Formula	Symmetry	System	Functional	Maximum long-time d-shell magnetic moment in the paramagnetic phase [Bohr magnetons]	Largest instantaneous d-shell magnetic moment [Bohr magnetons]	Quasiparticle mass enhancement 1/Z
NiSi2	Pnnm	on the lattice of PtSi2	PBEsol+DMFT	0.034	1.003	1.095
LaRh2Ge2	I4/mmm	-	PBEsol+DMFT	0.070	1.202	1.055